Relaxed structures from a DFT study of these cases:
- a 2-atom Zn cluster on bare TiC(100)
- a single Zn adatom on bare TiC(100)
- a 3-atom Zn cluster on bare TiC(100)
- a 4-atom Zn cluster on bare TiC(100)
- a 5-atom Zn cluster on bare TiC(100)
- a 6-atom Zn cluster on bare TiC(100)

They can include metastable forms and reference structures, such as a clean host or a free molecule. Learned potentials proposed many of the starting structures, and made any amorphous part.

A slab (C52Ti52Zn5), relaxed in r2SCAN+rVV10 with the first 52 atoms held:
109
Lattice="11.0156 0 0 0 11.0156 0 0 0 25" pbc="T T F"
C 0 0 2
Ti 2.118 0.424 2
C 4.237 0.847 2
Ti 6.355 1.271 2
C 8.474 1.695 2
Ti 10.592 2.118 2
C 1.695 2.542 2
Ti 3.813 2.966 2
C 5.932 3.389 2
Ti 8.05 3.813 2
C 10.168 4.237 2
Ti 1.271 4.66 2
C 3.389 5.084 2
Ti 5.508 5.508 2
C 7.626 5.932 2
Ti 9.745 6.355 2
C 0.847 6.779 2
Ti 2.966 7.202 2
C 5.084 7.626 2
Ti 7.202 8.05 2
C 9.321 8.474 2
Ti 0.424 8.897 2
C 2.542 9.321 2
Ti 4.66 9.745 2
C 6.779 10.168 2
Ti 8.897 10.592 2
Ti 0 0 4.16
C 2.118 0.424 4.16
Ti 4.237 0.847 4.16
C 6.355 1.271 4.16
Ti 8.474 1.695 4.16
C 10.592 2.118 4.16
Ti 1.695 2.542 4.16
C 3.813 2.966 4.16
Ti 5.932 3.389 4.16
C 8.05 3.813 4.16
Ti 10.168 4.237 4.16
C 1.271 4.66 4.16
Ti 3.389 5.084 4.16
C 5.508 5.508 4.16
Ti 7.626 5.932 4.16
C 9.745 6.355 4.16
Ti 0.847 6.779 4.16
C 2.966 7.202 4.16
Ti 5.084 7.626 4.16
C 7.202 8.05 4.16
Ti 9.321 8.474 4.16
C 0.424 8.897 4.16
Ti 2.542 9.321 4.16
C 4.66 9.745 4.16
Ti 6.779 10.168 4.16
C 8.897 10.592 4.16
C 0.004 0.005 6.331
Ti 2.117 0.419 6.293
C 4.242 0.843 6.331
Ti 6.346 1.256 6.282
C 8.475 1.69 6.331
Ti 10.607 2.109 6.282
C 1.691 2.537 6.329
Ti 3.808 2.963 6.289
C 5.927 3.388 6.331
Ti 8.05 3.813 6.306
C 10.173 4.238 6.331
Ti 1.276 4.663 6.289
C 3.393 5.089 6.329
Ti 5.492 5.517 6.282
C 7.625 5.936 6.331
Ti 9.754 6.371 6.282
C 0.842 6.783 6.331
Ti 2.967 7.207 6.293
C 5.08 7.621 6.331
Ti 7.199 8.056 6.289
C 9.325 8.47 6.329
Ti 0.428 8.896 6.293
C 2.542 9.321 6.321
Ti 4.656 9.746 6.293
C 6.774 10.172 6.329
Ti 8.9 10.586 6.289
Ti 4.206 0.832 8.402
Ti 8.482 1.655 8.359
Ti 1.724 2.54 8.398
Ti 5.891 3.381 8.359
Ti 10.209 4.245 8.359
Ti 3.361 5.086 8.398
Ti 7.618 5.972 8.358
Ti 0.878 6.795 8.402
Ti 5.068 7.657 8.402
Ti 9.323 8.502 8.398
Ti 2.542 9.321 8.395
Ti 6.777 10.139 8.398
Ti 0.016 10.985 8.402
C 2.13 0.415 8.506
C 3.793 2.96 8.494
C 8.05 3.813 8.5
C 1.291 4.666 8.494
C 2.954 7.211 8.506
C 7.197 8.07 8.494
C 0.432 8.909 8.506
C 4.652 9.732 8.506
C 8.903 10.572 8.494
C 6.334 1.24 8.588
C 10.623 2.097 8.588
C 5.477 5.529 8.589
C 9.766 6.386 8.589
Zn 6.733 1.855 10.448
Zn 10.006 2.496 10.448
Zn 6.097 5.132 10.448
Zn 9.362 5.769 10.448
Zn 8.049 3.81 10.779

A slab (C52Ti52Zn5), relaxed in r2SCAN+rVV10 with the first 52 atoms held:
109
Lattice="11.0156 0 0 0 11.0156 0 0 0 25" pbc="T T F"
C 0 0 2
Ti 2.118 0.424 2
C 4.237 0.847 2
Ti 6.355 1.271 2
C 8.474 1.695 2
Ti 10.592 2.118 2
C 1.695 2.542 2
Ti 3.813 2.966 2
C 5.932 3.389 2
Ti 8.05 3.813 2
C 10.168 4.237 2
Ti 1.271 4.66 2
C 3.389 5.084 2
Ti 5.508 5.508 2
C 7.626 5.932 2
Ti 9.745 6.355 2
C 0.847 6.779 2
Ti 2.966 7.202 2
C 5.084 7.626 2
Ti 7.202 8.05 2
C 9.321 8.474 2
Ti 0.424 8.897 2
C 2.542 9.321 2
Ti 4.66 9.745 2
C 6.779 10.168 2
Ti 8.897 10.592 2
Ti 0 0 4.16
C 2.118 0.424 4.16
Ti 4.237 0.847 4.16
C 6.355 1.271 4.16
Ti 8.474 1.695 4.16
C 10.592 2.118 4.16
Ti 1.695 2.542 4.16
C 3.813 2.966 4.16
Ti 5.932 3.389 4.16
C 8.05 3.813 4.16
Ti 10.168 4.237 4.16
C 1.271 4.66 4.16
Ti 3.389 5.084 4.16
C 5.508 5.508 4.16
Ti 7.626 5.932 4.16
C 9.745 6.355 4.16
Ti 0.847 6.779 4.16
C 2.966 7.202 4.16
Ti 5.084 7.626 4.16
C 7.202 8.05 4.16
Ti 9.321 8.474 4.16
C 0.424 8.897 4.16
Ti 2.542 9.321 4.16
C 4.66 9.745 4.16
Ti 6.779 10.168 4.16
C 8.897 10.592 4.16
C 0.005 0.001 6.331
Ti 2.124 0.427 6.289
C 4.241 0.852 6.328
Ti 6.34 1.28 6.281
C 8.473 1.7 6.331
Ti 10.601 2.134 6.281
C 1.69 2.547 6.331
Ti 3.814 2.97 6.292
C 5.927 3.384 6.331
Ti 8.047 3.819 6.289
C 10.173 4.233 6.328
Ti 1.275 4.659 6.292
C 3.389 5.084 6.32
Ti 5.503 5.509 6.292
C 7.621 5.935 6.328
Ti 9.748 6.35 6.289
C 0.852 6.784 6.331
Ti 2.964 7.198 6.292
C 5.089 7.622 6.331
Ti 7.193 8.035 6.281
C 9.322 8.468 6.331
Ti 0.439 8.888 6.281
C 2.538 9.316 6.328
Ti 4.655 9.742 6.289
C 6.774 10.168 6.331
Ti 8.897 10.592 6.307
Ti 0.041 0.009 8.359
Ti 4.208 0.849 8.398
Ti 8.465 1.736 8.36
Ti 1.725 2.558 8.402
Ti 5.916 3.42 8.402
Ti 10.17 4.266 8.398
Ti 3.389 5.084 8.395
Ti 7.624 5.903 8.398
Ti 0.864 6.748 8.402
Ti 5.053 7.61 8.402
Ti 9.33 8.433 8.36
Ti 2.571 9.319 8.398
Ti 6.738 10.159 8.36
C 2.139 0.43 8.493
C 3.801 2.974 8.505
C 8.044 3.833 8.494
C 1.28 4.673 8.505
C 5.499 5.496 8.505
C 9.751 6.335 8.494
C 2.978 7.194 8.505
C 4.64 9.739 8.494
C 8.897 10.592 8.5
C 6.324 1.293 8.591
C 10.614 2.149 8.591
C 7.181 8.019 8.59
C 0.455 8.876 8.591
Zn 6.944 0.889 10.448
Zn 10.208 1.528 10.448
Zn 7.587 8.637 10.448
Zn 10.851 9.283 10.448
Zn 8.896 10.591 10.784

A slab (C52Ti52Zn5, net moment 0.9 μB), relaxed in r2SCAN+rVV10 with the first 52 atoms held:
109
Lattice="11.0156 0 0 0 11.0156 0 0 0 25" pbc="T T F"
C 0 0 2
Ti 2.118 0.424 2
C 4.237 0.847 2
Ti 6.355 1.271 2
C 8.474 1.695 2
Ti 10.592 2.118 2
C 1.695 2.542 2
Ti 3.813 2.966 2
C 5.932 3.389 2
Ti 8.05 3.813 2
C 10.168 4.237 2
Ti 1.271 4.66 2
C 3.389 5.084 2
Ti 5.508 5.508 2
C 7.626 5.932 2
Ti 9.745 6.355 2
C 0.847 6.779 2
Ti 2.966 7.202 2
C 5.084 7.626 2
Ti 7.202 8.05 2
C 9.321 8.474 2
Ti 0.424 8.897 2
C 2.542 9.321 2
Ti 4.66 9.745 2
C 6.779 10.168 2
Ti 8.897 10.592 2
Ti 0 0 4.16
C 2.118 0.424 4.16
Ti 4.237 0.847 4.16
C 6.355 1.271 4.16
Ti 8.474 1.695 4.16
C 10.592 2.118 4.16
Ti 1.695 2.542 4.16
C 3.813 2.966 4.16
Ti 5.932 3.389 4.16
C 8.05 3.813 4.16
Ti 10.168 4.237 4.16
C 1.271 4.66 4.16
Ti 3.389 5.084 4.16
C 5.508 5.508 4.16
Ti 7.626 5.932 4.16
C 9.745 6.355 4.16
Ti 0.847 6.779 4.16
C 2.966 7.202 4.16
Ti 5.084 7.626 4.16
C 7.202 8.05 4.16
Ti 9.321 8.474 4.16
C 0.424 8.897 4.16
Ti 2.542 9.321 4.16
C 4.66 9.745 4.16
Ti 6.779 10.168 4.16
C 8.897 10.592 4.16
Ti 2.115 0.418 6.294
C 4.234 0.843 6.333
Ti 6.359 1.256 6.294
C 8.478 1.691 6.333
Ti 10.593 2.115 6.294
C 1.697 2.542 6.327
Ti 3.798 2.962 6.294
C 5.932 3.389 6.326
Ti 8.065 3.817 6.294
C 10.166 4.237 6.327
Ti 1.27 4.663 6.294
C 3.385 5.087 6.333
Ti 5.504 5.523 6.294
C 7.63 5.936 6.333
Ti 9.748 6.361 6.294
C 0.845 6.781 6.317
Ti 2.96 7.205 6.294
C 5.084 7.624 6.327
Ti 7.205 8.051 6.294
C 9.323 8.476 6.317
Ti 0.424 8.897 6.292
C 2.54 9.318 6.317
Ti 4.657 9.743 6.294
C 6.779 10.17 6.327
Ti 8.903 10.589 6.294
C 0.003 11.014 6.317
Ti 5.931 3.389 8.321
Ti 4.206 0.805 8.407
Ti 8.516 1.664 8.407
Ti 1.668 2.533 8.4
Ti 10.195 4.245 8.4
Ti 3.347 5.115 8.407
Ti 7.657 5.974 8.407
Ti 0.84 6.789 8.395
Ti 5.075 7.653 8.4
Ti 9.331 8.48 8.395
Ti 2.532 9.314 8.395
Ti 6.787 10.142 8.4
Ti 0.007 11.006 8.395
C 2.111 0.409 8.497
C 6.364 1.236 8.531
C 10.603 2.109 8.498
C 3.778 2.957 8.531
C 8.085 3.821 8.531
C 1.26 4.669 8.498
C 5.499 5.543 8.531
C 9.752 6.37 8.497
C 2.951 7.21 8.497
C 7.211 8.061 8.498
C 0.424 8.897 8.496
C 4.652 9.733 8.498
C 8.912 10.584 8.497
Zn 6.3 1.56 10.499
Zn 4.102 3.021 10.499
Zn 7.761 3.758 10.499
Zn 5.563 5.219 10.499
Zn 5.931 3.389 12.017

A slab (C52Ti52Zn5), relaxed in RPBE with the first 52 atoms held:
109
Lattice="11.0156 0 0 0 11.0156 0 0 0 25" pbc="T T F"
C 0 0 2
Ti 2.118 0.424 2
C 4.237 0.847 2
Ti 6.355 1.271 2
C 8.474 1.695 2
Ti 10.592 2.118 2
C 1.695 2.542 2
Ti 3.813 2.966 2
C 5.932 3.389 2
Ti 8.05 3.813 2
C 10.168 4.237 2
Ti 1.271 4.66 2
C 3.389 5.084 2
Ti 5.508 5.508 2
C 7.626 5.932 2
Ti 9.745 6.355 2
C 0.847 6.779 2
Ti 2.966 7.202 2
C 5.084 7.626 2
Ti 7.202 8.05 2
C 9.321 8.474 2
Ti 0.424 8.897 2
C 2.542 9.321 2
Ti 4.66 9.745 2
C 6.779 10.168 2
Ti 8.897 10.592 2
Ti 0 0 4.16
C 2.118 0.424 4.16
Ti 4.237 0.847 4.16
C 6.355 1.271 4.16
Ti 8.474 1.695 4.16
C 10.592 2.118 4.16
Ti 1.695 2.542 4.16
C 3.813 2.966 4.16
Ti 5.932 3.389 4.16
C 8.05 3.813 4.16
Ti 10.168 4.237 4.16
C 1.271 4.66 4.16
Ti 3.389 5.084 4.16
C 5.508 5.508 4.16
Ti 7.626 5.932 4.16
C 9.745 6.355 4.16
Ti 0.847 6.779 4.16
C 2.966 7.202 4.16
Ti 5.084 7.626 4.16
C 7.202 8.05 4.16
Ti 9.321 8.474 4.16
C 0.424 8.897 4.16
Ti 2.542 9.321 4.16
C 4.66 9.745 4.16
Ti 6.779 10.168 4.16
C 8.897 10.592 4.16
Ti 2.122 0.426 6.318
Ti 6.344 1.277 6.307
Ti 10.598 2.129 6.307
Ti 3.815 2.969 6.318
Ti 8.048 3.817 6.318
Ti 1.274 4.659 6.318
C 3.389 5.084 6.345
Ti 5.504 5.509 6.318
Ti 9.747 6.352 6.318
Ti 2.964 7.199 6.318
Ti 7.196 8.039 6.307
Ti 0.435 8.891 6.307
Ti 4.657 9.742 6.318
Ti 8.897 10.592 6.334
C 0.002 0.001 6.364
C 4.24 0.851 6.357
C 8.473 1.697 6.364
C 1.69 2.545 6.358
C 5.928 3.385 6.358
C 10.172 4.233 6.357
C 7.623 5.935 6.357
C 0.851 6.784 6.358
C 5.089 7.623 6.358
C 9.322 8.471 6.364
C 2.539 9.317 6.357
C 6.777 10.168 6.364
Ti 0.033 0.007 8.427
Ti 8.467 1.727 8.427
Ti 3.389 5.084 8.445
Ti 9.328 8.441 8.427
Ti 6.746 10.162 8.427
Ti 4.211 0.85 8.451
Ti 1.722 2.557 8.454
Ti 5.916 3.417 8.454
Ti 10.171 4.263 8.451
Ti 7.624 5.905 8.451
Ti 0.863 6.751 8.454
Ti 5.056 7.611 8.454
Ti 2.568 9.318 8.451
C 2.135 0.429 8.561
C 3.8 2.975 8.57
C 8.045 3.83 8.561
C 1.28 4.673 8.57
C 5.499 5.495 8.569
C 9.75 6.338 8.561
C 2.979 7.193 8.57
C 4.643 9.739 8.561
C 8.897 10.592 8.586
C 6.327 1.29 8.661
C 10.611 2.147 8.661
C 7.183 8.021 8.661
C 0.452 8.878 8.661
Zn 6.872 0.942 10.624
Zn 10.262 1.6 10.624
Zn 7.532 8.566 10.624
Zn 10.922 9.228 10.624
Zn 8.896 10.591 10.998

A slab (C52Ti52Zn5), relaxed in PBEsol with the first 52 atoms held:
109
Lattice="11.0156 0 0 0 11.0156 0 0 0 25" pbc="T T F"
C 0 0 2
Ti 2.118 0.424 2
C 4.237 0.847 2
Ti 6.355 1.271 2
C 8.474 1.695 2
Ti 10.592 2.118 2
C 1.695 2.542 2
Ti 3.813 2.966 2
C 5.932 3.389 2
Ti 8.05 3.813 2
C 10.168 4.237 2
Ti 1.271 4.66 2
C 3.389 5.084 2
Ti 5.508 5.508 2
C 7.626 5.932 2
Ti 9.745 6.355 2
C 0.847 6.779 2
Ti 2.966 7.202 2
C 5.084 7.626 2
Ti 7.202 8.05 2
C 9.321 8.474 2
Ti 0.424 8.897 2
C 2.542 9.321 2
Ti 4.66 9.745 2
C 6.779 10.168 2
Ti 8.897 10.592 2
Ti 0 0 4.16
C 2.118 0.424 4.16
Ti 4.237 0.847 4.16
C 6.355 1.271 4.16
Ti 8.474 1.695 4.16
C 10.592 2.118 4.16
Ti 1.695 2.542 4.16
C 3.813 2.966 4.16
Ti 5.932 3.389 4.16
C 8.05 3.813 4.16
Ti 10.168 4.237 4.16
C 1.271 4.66 4.16
Ti 3.389 5.084 4.16
C 5.508 5.508 4.16
Ti 7.626 5.932 4.16
C 9.745 6.355 4.16
Ti 0.847 6.779 4.16
C 2.966 7.202 4.16
Ti 5.084 7.626 4.16
C 7.202 8.05 4.16
Ti 9.321 8.474 4.16
C 0.424 8.897 4.16
Ti 2.542 9.321 4.16
C 4.66 9.745 4.16
Ti 6.779 10.168 4.16
C 8.897 10.592 4.16
C 0.005 0.001 6.303
Ti 2.125 0.427 6.269
C 4.24 0.852 6.301
Ti 6.34 1.28 6.265
C 8.473 1.7 6.303
Ti 10.601 2.133 6.265
C 1.691 2.546 6.303
Ti 3.815 2.97 6.272
C 5.927 3.386 6.303
Ti 8.047 3.819 6.269
C 10.173 4.234 6.301
Ti 1.275 4.659 6.272
C 3.389 5.084 6.293
Ti 5.503 5.509 6.272
C 7.622 5.935 6.301
Ti 9.748 6.349 6.269
C 0.852 6.783 6.303
Ti 2.964 7.198 6.272
C 5.088 7.622 6.303
Ti 7.194 8.035 6.265
C 9.322 8.468 6.303
Ti 0.439 8.889 6.265
C 2.539 9.316 6.301
Ti 4.654 9.742 6.269
C 6.774 10.167 6.304
Ti 8.897 10.592 6.286
Ti 0.04 0.008 8.321
Ti 8.465 1.735 8.322
Ti 9.329 8.434 8.322
Ti 6.739 10.16 8.322
Ti 4.21 0.849 8.355
Ti 1.726 2.557 8.359
Ti 5.917 3.42 8.359
Ti 10.17 4.264 8.355
Ti 3.389 5.084 8.35
Ti 7.624 5.904 8.355
Ti 0.862 6.748 8.359
Ti 5.053 7.611 8.359
Ti 2.569 9.319 8.355
C 2.14 0.43 8.456
C 6.32 1.296 8.536
C 10.617 2.154 8.536
C 3.802 2.975 8.467
C 8.044 3.834 8.456
C 1.281 4.672 8.467
C 5.498 5.496 8.467
C 9.751 6.334 8.457
C 2.977 7.193 8.467
C 7.177 8.015 8.536
C 0.459 8.872 8.536
C 4.639 9.739 8.457
C 8.897 10.592 8.462
Zn 6.943 0.889 10.386
Zn 10.209 1.529 10.386
Zn 7.585 8.636 10.386
Zn 10.852 9.282 10.386
Zn 8.896 10.591 10.732

A slab (C52Ti52Zn5, net moment 0.4 μB), relaxed in RPBE with the first 52 atoms held:
109
Lattice="11.0156 0 0 0 11.0156 0 0 0 25" pbc="T T F"
C 0 0 2
Ti 2.118 0.424 2
C 4.237 0.847 2
Ti 6.355 1.271 2
C 8.474 1.695 2
Ti 10.592 2.118 2
C 1.695 2.542 2
Ti 3.813 2.966 2
C 5.932 3.389 2
Ti 8.05 3.813 2
C 10.168 4.237 2
Ti 1.271 4.66 2
C 3.389 5.084 2
Ti 5.508 5.508 2
C 7.626 5.932 2
Ti 9.745 6.355 2
C 0.847 6.779 2
Ti 2.966 7.202 2
C 5.084 7.626 2
Ti 7.202 8.05 2
C 9.321 8.474 2
Ti 0.424 8.897 2
C 2.542 9.321 2
Ti 4.66 9.745 2
C 6.779 10.168 2
Ti 8.897 10.592 2
Ti 0 0 4.16
C 2.118 0.424 4.16
Ti 4.237 0.847 4.16
C 6.355 1.271 4.16
Ti 8.474 1.695 4.16
C 10.592 2.118 4.16
Ti 1.695 2.542 4.16
C 3.813 2.966 4.16
Ti 5.932 3.389 4.16
C 8.05 3.813 4.16
Ti 10.168 4.237 4.16
C 1.271 4.66 4.16
Ti 3.389 5.084 4.16
C 5.508 5.508 4.16
Ti 7.626 5.932 4.16
C 9.745 6.355 4.16
Ti 0.847 6.779 4.16
C 2.966 7.202 4.16
Ti 5.084 7.626 4.16
C 7.202 8.05 4.16
Ti 9.321 8.474 4.16
C 0.424 8.897 4.16
Ti 2.542 9.321 4.16
C 4.66 9.745 4.16
Ti 6.779 10.168 4.16
C 8.897 10.592 4.16
Ti 2.115 0.419 6.319
Ti 6.358 1.257 6.319
Ti 10.594 2.116 6.32
Ti 3.799 2.962 6.319
Ti 8.064 3.816 6.319
Ti 1.27 4.663 6.32
Ti 5.505 5.522 6.319
Ti 9.748 6.36 6.319
C 0.845 6.78 6.344
Ti 2.961 7.206 6.319
Ti 7.205 8.051 6.32
C 9.323 8.476 6.344
Ti 0.424 8.897 6.316
C 2.54 9.319 6.344
Ti 4.658 9.743 6.32
Ti 8.902 10.589 6.319
C 0.002 11.014 6.344
C 4.235 0.844 6.363
C 8.476 1.692 6.363
C 1.698 2.542 6.354
C 5.931 3.389 6.371
C 10.165 4.236 6.354
C 3.386 5.086 6.363
C 7.628 5.934 6.363
C 5.085 7.623 6.354
C 6.778 10.171 6.354
Ti 5.931 3.389 8.399
Ti 0.841 6.789 8.446
Ti 9.331 8.479 8.446
Ti 2.532 9.315 8.446
Ti 0.006 11.005 8.446
Ti 4.206 0.806 8.459
Ti 8.515 1.664 8.459
Ti 1.668 2.534 8.454
Ti 10.195 4.245 8.454
Ti 3.348 5.115 8.459
Ti 7.657 5.973 8.459
Ti 5.076 7.653 8.454
Ti 6.787 10.142 8.454
C 2.11 0.408 8.565
C 6.363 1.236 8.616
C 10.604 2.109 8.568
C 3.778 2.958 8.617
C 8.085 3.821 8.616
C 1.259 4.67 8.568
C 5.5 5.543 8.617
C 9.753 6.371 8.564
C 2.95 7.211 8.565
C 7.212 8.062 8.568
C 0.424 8.897 8.568
C 4.651 9.733 8.568
C 8.913 10.583 8.565
Zn 6.307 1.524 10.643
Zn 4.066 3.014 10.643
Zn 7.797 3.765 10.643
Zn 5.556 5.255 10.643
Zn 5.932 3.389 12.254

A slab (C52Ti52Zn5), relaxed in PBEsol with the first 52 atoms held:
109
Lattice="11.0156 0 0 0 11.0156 0 0 0 25" pbc="T T F"
C 0 0 2
Ti 2.118 0.424 2
C 4.237 0.847 2
Ti 6.355 1.271 2
C 8.474 1.695 2
Ti 10.592 2.118 2
C 1.695 2.542 2
Ti 3.813 2.966 2
C 5.932 3.389 2
Ti 8.05 3.813 2
C 10.168 4.237 2
Ti 1.271 4.66 2
C 3.389 5.084 2
Ti 5.508 5.508 2
C 7.626 5.932 2
Ti 9.745 6.355 2
C 0.847 6.779 2
Ti 2.966 7.202 2
C 5.084 7.626 2
Ti 7.202 8.05 2
C 9.321 8.474 2
Ti 0.424 8.897 2
C 2.542 9.321 2
Ti 4.66 9.745 2
C 6.779 10.168 2
Ti 8.897 10.592 2
Ti 0 0 4.16
C 2.118 0.424 4.16
Ti 4.237 0.847 4.16
C 6.355 1.271 4.16
Ti 8.474 1.695 4.16
C 10.592 2.118 4.16
Ti 1.695 2.542 4.16
C 3.813 2.966 4.16
Ti 5.932 3.389 4.16
C 8.05 3.813 4.16
Ti 10.168 4.237 4.16
C 1.271 4.66 4.16
Ti 3.389 5.084 4.16
C 5.508 5.508 4.16
Ti 7.626 5.932 4.16
C 9.745 6.355 4.16
Ti 0.847 6.779 4.16
C 2.966 7.202 4.16
Ti 5.084 7.626 4.16
C 7.202 8.05 4.16
Ti 9.321 8.474 4.16
C 0.424 8.897 4.16
Ti 2.542 9.321 4.16
C 4.66 9.745 4.16
Ti 6.779 10.168 4.16
C 8.897 10.592 4.16
Ti 2.115 0.419 6.272
C 4.233 0.843 6.307
Ti 6.359 1.251 6.274
C 8.478 1.691 6.307
Ti 10.594 2.115 6.273
C 1.696 2.542 6.301
Ti 3.794 2.962 6.274
C 5.932 3.389 6.303
Ti 8.069 3.817 6.274
C 10.167 4.237 6.301
Ti 1.269 4.663 6.273
C 3.385 5.088 6.307
Ti 5.504 5.527 6.274
C 7.63 5.936 6.307
Ti 9.748 6.36 6.272
C 0.845 6.781 6.292
Ti 2.961 7.206 6.272
C 5.084 7.625 6.301
Ti 7.205 8.052 6.273
C 9.323 8.476 6.292
Ti 0.424 8.897 6.27
C 2.54 9.319 6.292
Ti 4.657 9.743 6.273
C 6.779 10.169 6.301
Ti 8.902 10.588 6.272
C 0.002 11.014 6.292
Ti 5.931 3.389 8.277
Ti 4.208 0.809 8.365
Ti 8.512 1.666 8.365
Ti 1.668 2.534 8.36
Ti 10.195 4.245 8.36
Ti 3.351 5.113 8.365
Ti 7.655 5.97 8.365
Ti 0.842 6.788 8.352
Ti 5.076 7.652 8.36
Ti 9.331 8.479 8.352
Ti 2.532 9.316 8.352
Ti 6.787 10.142 8.36
Ti 0.005 11.006 8.352
C 2.109 0.409 8.459
C 6.363 1.235 8.484
C 10.603 2.109 8.462
C 3.777 2.958 8.484
C 8.086 3.821 8.484
C 1.26 4.67 8.462
C 5.5 5.544 8.484
C 9.754 6.37 8.459
C 2.951 7.212 8.459
C 7.212 8.061 8.462
C 0.424 8.897 8.459
C 4.651 9.733 8.462
C 8.912 10.583 8.459
Zn 6.298 1.567 10.442
Zn 4.108 3.023 10.442
Zn 7.755 3.756 10.442
Zn 5.565 5.213 10.442
Zn 5.931 3.39 11.972

A slab (C52Ti52Zn6), relaxed in r2SCAN+rVV10 with the first 52 atoms held:
110
Lattice="11.0156 0 0 0 11.0156 0 0 0 25" pbc="T T F"
C 0 0 2
Ti 2.118 0.424 2
C 4.237 0.847 2
Ti 6.355 1.271 2
C 8.474 1.695 2
Ti 10.592 2.118 2
C 1.695 2.542 2
Ti 3.813 2.966 2
C 5.932 3.389 2
Ti 8.05 3.813 2
C 10.168 4.237 2
Ti 1.271 4.66 2
C 3.389 5.084 2
Ti 5.508 5.508 2
C 7.626 5.932 2
Ti 9.745 6.355 2
C 0.847 6.779 2
Ti 2.966 7.202 2
C 5.084 7.626 2
Ti 7.202 8.05 2
C 9.321 8.474 2
Ti 0.424 8.897 2
C 2.542 9.321 2
Ti 4.66 9.745 2
C 6.779 10.168 2
Ti 8.897 10.592 2
Ti 0 0 4.16
C 2.118 0.424 4.16
Ti 4.237 0.847 4.16
C 6.355 1.271 4.16
Ti 8.474 1.695 4.16
C 10.592 2.118 4.16
Ti 1.695 2.542 4.16
C 3.813 2.966 4.16
Ti 5.932 3.389 4.16
C 8.05 3.813 4.16
Ti 10.168 4.237 4.16
C 1.271 4.66 4.16
Ti 3.389 5.084 4.16
C 5.508 5.508 4.16
Ti 7.626 5.932 4.16
C 9.745 6.355 4.16
Ti 0.847 6.779 4.16
C 2.966 7.202 4.16
Ti 5.084 7.626 4.16
C 7.202 8.05 4.16
Ti 9.321 8.474 4.16
C 0.424 8.897 4.16
Ti 2.542 9.321 4.16
C 4.66 9.745 4.16
Ti 6.779 10.168 4.16
C 8.897 10.592 4.16
Ti 2.117 0.433 6.296
C 4.237 0.847 6.334
Ti 6.357 1.262 6.296
C 8.476 1.702 6.336
Ti 10.584 2.12 6.3
C 1.698 2.545 6.328
Ti 3.806 2.961 6.277
C 5.929 3.385 6.323
Ti 8.054 3.814 6.288
C 10.153 4.228 6.335
Ti 1.263 4.651 6.286
C 3.386 5.08 6.31
Ti 5.514 5.504 6.295
C 7.63 5.927 6.331
Ti 9.745 6.355 6.298
C 0.844 6.784 6.331
Ti 2.959 7.207 6.295
C 5.087 7.63 6.31
Ti 7.211 8.059 6.286
C 9.336 8.483 6.335
Ti 0.419 8.896 6.288
C 2.545 9.325 6.324
Ti 4.668 9.749 6.277
C 6.775 10.166 6.328
Ti 8.905 10.591 6.3
C 11.013 11.009 6.336
Ti 0.001 0.018 8.414
Ti 4.237 0.847 8.412
Ti 8.472 1.677 8.415
Ti 1.676 2.541 8.404
Ti 5.923 3.336 8.358
Ti 10.166 4.232 8.414
Ti 3.357 5.088 8.353
Ti 7.646 5.98 8.402
Ti 0.827 6.731 8.402
Ti 5.116 7.622 8.353
Ti 9.323 8.479 8.414
Ti 2.551 9.375 8.359
Ti 6.798 10.169 8.404
C 2.114 0.444 8.475
C 6.359 1.25 8.475
C 10.597 2.111 8.516
C 1.239 4.647 8.484
C 5.505 5.522 8.49
C 9.745 6.355 8.486
C 2.969 7.189 8.49
C 7.234 8.063 8.484
C 8.892 10.6 8.516
C 3.811 2.954 8.639
C 4.663 9.756 8.639
C 8.04 3.801 8.677
C 0.434 8.909 8.677
Zn 4.358 3.963 10.501
Zn 7.119 4.346 10.503
Zn 1.353 8.365 10.503
Zn 4.115 8.744 10.502
Zn 5.512 6.191 10.629
Zn 2.958 6.518 10.629
